Calculated properties

Calculations on HfCl4 adsorbed on a full inhibitor layer of trimethoxy(propyl)silane (bound by Si(nPr)(OMe)3 → SiC6H15O3* + ½ H2; 1.8 per nm²) on bare Pt(111) (1.67 nm² cell, gas at 10 Pa) with transition-state theory on optB88-vdW//r2SCAN+rVV10 (remark: not checked against measurements; with estimated vibrations) yield a log10 of the equilibrium fractional coverage of the molecular (non-dissociated) precursor state at 250 °C, ignoring its reactions of -0.2.

With transition-state theory on rev-vdW-DF2//r2SCAN+rVV10, we obtain for butyl(dimethylamino)dimethylsilane adsorbed on clean tungsten (110) surface (1.13 nm² cell, gas at 10 Pa) (remark: this method missed its lab check on desorption; crowded by its periodic images) a log10 of the equilibrium fractional coverage of the molecular (non-dissociated) precursor state at 250 °C, ignoring its reactions of -2.7.

With transition-state theory on rev-vdW-DF2//r2SCAN+rVV10, we obtain for bis(ethylbenzene)molybdenum adsorbed on a full inhibitor layer of butylphosphonic acid (bound by BuPO3H2 → PC4H10O3* + ½ H2; 5.9 per nm²) on bare Mo(110) (1.54 nm² cell, gas at 10 Pa) (remark: not checked against measurements; with estimated vibrations) a log10 of the equilibrium fractional coverage of the molecular (non-dissociated) precursor state at 250 °C, ignoring its reactions of -11.2.

With transition-state theory on r2SCAN+rVV10, we obtain for tricarbonyl(trimethylenemethane)ruthenium adsorbed on a full inhibitor layer of butylphosphonic acid (bound by BuPO3H2 → PC4H10O3* + ½ H2; 5.4 per nm²) on clean copper (111) surface (1.48 nm² cell, gas at 10 Pa) (remark: not checked against measurements; with estimated vibrations) a log10 of the equilibrium fractional coverage of the molecular (non-dissociated) precursor state at 250 °C, ignoring its reactions of -10.8.

With transition-state theory on rev-vdW-DF2//r2SCAN+rVV10, we obtain for tetrakis(dimethylamido)hafnium adsorbed on a full inhibitor layer of pivalic acid (bound by tBuCOOH → C5H9O2* + ½ H2; 3.8 per nm²), less one molecule per cell, on clean ruthenium (0001) surface (1.57 nm² cell, gas at 10 Pa) (remark: not checked against measurements; with estimated vibrations) a log10 of the equilibrium fractional coverage of the molecular (non-dissociated) precursor state at 250 °C, ignoring its reactions of -8.0.

With transition-state theory on optB88-vdW//r2SCAN+rVV10, we obtain for Mo(CO)6 adsorbed on a full inhibitor layer of hexanethiol (bound by HexSH + OH* → C6H13S* + H2O; 4.5 per nm²) on a-Al2O3 with an OH site density of 7.2 sites/nm² (1.11 nm² cell, gas at 10 Pa) (remark: not checked against measurements; one patch of a glass that a learned potential made; the slab has a lower form; with estimated vibrations) a log10 of the equilibrium fractional coverage of the molecular (non-dissociated) precursor state at 250 °C, ignoring its reactions of -7.3.

Calculations on MoCl5 adsorbed on a full inhibitor layer of 3-hexyne (bound by hexyne + H* → C6H11*; 2.5 per nm²) on amorphous HfO2 with 6.7 OH per nm² (1.19 nm² cell, gas at 10 Pa) with transition-state theory on HSE06-D3(BJ)//r2SCAN+rVV10 (remark: not checked against measurements; one patch of a glass that a learned potential made; the adsorbed precursor is ionized, so this holds only at about one per cell; with estimated vibrations) yield a log10 of the equilibrium fractional coverage of the molecular (non-dissociated) precursor state at 400 °C, ignoring its reactions of -3.0.

With transition-state theory on ωB97M-V//r2SCAN+rVV10, we obtain for HfCl4 adsorbed on a full inhibitor layer of trimethoxy(propyl)silane (bound by Si(nPr)(OMe)3 + H* → SiC5H13O2* + CH4O; 2.8 per nm²), less one molecule per cell, on a-SiO2 with an OH site density of 4.1 sites/nm² (1.45 nm² cell, gas at 10 Pa) (remark: not checked against measurements; one patch of a glass that a learned potential made; the slab has a lower form; with estimated vibrations) a log10 of the equilibrium fractional coverage of the molecular (non-dissociated) precursor state at 250 °C, ignoring its reactions of -0.4.